crystal, space group, system, theory, result
Co₂V₂O₇, C2/m, "(010) face, 4.2-Å-thick slab", DFT-PBEsol, density of electronic states g(E) within roughly 0.2 eV on either side of the Fermi level 0.714 states/eV per atom; spin polarization around the Fermi energy -82.92 %; maximum atom-resolved spin moment 2.337 Bohr magnetons
HfTaW₂Si₂, Fmm2, -, hybrid DFT (HSE06), density of electronic states g(E) within roughly 0.2 eV on either side of the Fermi level 0.552 states/eV per atom